DFT results

hexagonal lanthanum oxide (space group P-3m1), nickel-on-lanthanum substitution (NiLa), charge -1, spin 1, about C3v symmetry, nucleus: La with 7 O at 2.35 to 2.82 Å, 5.38 Å from the atom with the most spin | DFT-HSE06 (remark: hardly checked against measurements for such a metal; the isotropic part lacks core polarization) | lanthanum-139 principal hyperfine constant closest to zero 0.32 MHz | principal ¹³⁹La hyperfine coupling of second-largest magnitude 0.32 MHz | largest-magnitude principal value of the ¹³⁹La hyperfine tensor 1.44 MHz